Calculated properties

crystal & symmetry & case & functional & remark & result & expt. \\
\hline
BiSbI₆ & - & freestanding sheet & DFT-PBEsol & - & lattice parameter along the a axis 7.508 Å; average nearest-neighbor distance ⟨d_NN⟩ 3.022 Å; separation of the outermost nuclei along the surface normal 3.573 Å & - \\
CrTi2N3 & P-3m1 & - & DFT-PBE & - & enthalpy of formation -1.30 eV/atom & - \\
Ag₃Pd₃Sn₂ intermetallic & Pm, No. 6 & - & DFT-PBEsol & - & mean atomic volume 16.7 Å3/atom & - \\
lanthanum silver zinc antimonide La₂AgZnSb₄ & P4̄m2, No. 115 & under biaxial strain of -1% in the (001) plane & PET-OMAD-S (machine-learned potential) & - & mean atomic volume 25.0 Å3/atom & - \\
rubidium copper selenide Rb₅CuSe₃ & P6̄2m, No. 189 & under biaxial strain of +1% in the (112̄0) plane & hybrid DFT (HSE06) & - & calculated electronic band gap 1.27 eV & - \\
Au₃CuNi₂Sn₂ intermetallic & Amm2, No. 38 & - & DFT-PBE & doubtful: it includes the strain energy of another functional's geometry & enthalpy of formation 0.00 eV/atom & - \\
barium strontium zirconium oxide BaSrZr₂O₆ & Amm2, No. 38 & +1% uniaxial strain parallel to [001] & DFT (LDA) & - & electron band mass 0.51 m_e & - \\
B20 ruthenium monosilicide & - & - & MACE-MPA-0 (machine-learned potential) & - & mean atomic volume 13.2 Å3/atom & - \\
Ge₂Sb₂Se₂Te₃ & Cm, No. 8 & under biaxial strain of +4.5% in the (001) plane & DFT-PBE & - & distance from Ge to its farthest first-shell neighbor 3.881 Å; lattice strain Δd/d_0 of the (001) planes -0.492 % & - \\
rutile HfO2 & P42/mnm & - & DFT-PBE & - & ΔE vs. fluorite phase -60.89 meV/atom & - \\
cubic potassium cadmium trifluoride & Pm3̄m, No. 221 & at 12 GPa & DFT (r2SCAN) & - & electron band mass 0.47 m_e & - \\
ordered CdSe₀.₅Te₀.₅ & P3m1, No. 156 & - & rSCAN & - & structural energy difference relative to the P4̄m2 form 6.13 meV/atom & - \\
Pb2CdSn3Te6 & P4/mmm & +0.5% uniaxial strain along [110] & MACE-MPA-0 (machine-learned potential) & - & mean atomic volume 33.2 Å3/atom & - \\
ordered AlP₀.₅As₀.₅ & P3m1, No. 156 & under biaxial strain of +2.4% in the (0001) plane & HSE06@PBE & - & calculated smallest valence-to-conduction band gap at the same k-point 2.217 eV & - \\
In₂Al₂S₅O & C2, No. 5 & +2% uniaxial strain parallel to [100] & DFT-PBEsol & - & mean atomic volume 17.9 Å3/atom & - \\
CrAu₄ intermetallic & I4/m, No. 87 & non-spin-polarized & WC & doubtful: it includes the strain energy of another functional's geometry & energy relative to the FM-initialized state 1223 meV per Cr atom & - \\
GeSi₃C₃Sn & R3m, No. 160 & - & rev-vdW-DF2 & - & mean atomic volume 14.2 Å3/atom & - \\
Ti₈CN₃ & C222, No. 21 & - & r2SCAN+rVV10 & - & calculated electronic band gap 0.00 eV & - \\
AgInCr4Se8 & F-43m & -2.25% biaxial strain in the (111) plane & DFT-PBEsol & - & density of states N(E) averaged over approximately E_F ± 0.4 eV 0.130 states/eV per atom; DOS spin polarization near E_F 44.63 %; maximum site-projected spin moment 2.771 μB; energy relative to the unstrained structure 8.619 meV/atom; half-trace of the in-plane stress tensor (compression negative) -2.837 GPa & - \\
ordered Hf₀.₅Ti₀.₅Te₂ & Cmmm, No. 65 & - & TPSS & - & calculated electronic band gap 0.00 eV & - \\
h-boron nitride & P6₃/mmc, No. 194 & +0.75% uniaxial strain parallel to [11̄00] & rVV10 & - & lattice parameter along the a axis 2.532 Å; length of lattice vector c 6.659 Å; density 2.239 g/cm³; average nearest-neighbor distance ⟨d_NN⟩ 1.457 Å; shortest B–neighbor distance in the first coordination shell 1.457 Å; distance from B to its farthest first-shell neighbor 1.463 Å & unstrained BN (hexagonal, P63/mmc): a = 2.509, c = 6.674 Å, density 2.3 g/cm³ \\
sodium lithium cobalt oxide NaLiCo₂O₄ & P2/m, No. 10 & - & PBEsol+U & doubtful & direction-averaged hole mass m_h (harmonic mean) 3.107 m_e & - \\
Ca2ZrPbO6 & P4/mmm & - & rSCAN & - & electron band mass 0.32 m_e & - \\
Pt₂Ru₃ intermetallic & I4/mmm, No. 139 & under biaxial strain of +0.8% in the (001) plane & DFT-PBE & - & mean atomic volume 14.6 Å3/atom & - \\